[HSE06@PBE] ZrPtS₂Se₂ in #6, nanosheet, 2 layers (remark: doubtful): electron affinity χ = 4.6 eV
[r²SCAN+D3(BJ)-ATM] MgZn₂O₃(112̄0) surface in #156, 9.8 Å film: electron affinity χ = 3.7 eV
[PBE+rVV10L] 3R-MoSSe, nanosheet, 3 layers (remark: doubtful): electron affinity χ = 5.6 eV
[PBEsol+D3] ordered In₀.₅Ga₀.₅S, nanosheet (remark: doubtful): electron affinity χ = 4.3 eV
[r²SCAN+rVV10] As in Cmce, sheet, 1 layer: electron affinity χ = 3.9 eV
[GGA-PBEsol] rutile (TiO₂), (100) slab, 9.2 Å film: electron affinity χ = 5.2 eV [experimental value: TiO2 (rutile, P42/mnm): electron affinity 3.9 eV (approximate)]
[r²SCAN] Sn₂PtSSe₅ in #8, nanosheet, 2 layers (remark: doubtful): electron affinity χ = 5.1 eV
[GGA-PBEsol] LuF₃(112̄0) surface in #164, 3.9 Å film: electron affinity χ = 2.4 eV
[WC] Ga5PAs4 in R3m, (11-20) surface, 7.9 Å film: electron affinity χ = 3.9 eV
[r²SCAN] InGa₃AsPSb₂(010) surface in #8, 10.5 Å film: electron affinity χ = 4.1 eV
[LDA] Hf₂TiSnS₈ in #6, nanosheet, 1 layer: electron affinity χ = 6.0 eV
[GGA-PBEsol] Sc₂InGaO₆(101̄0) surface in #164, 8.7 Å film: electron affinity χ = 3.9 eV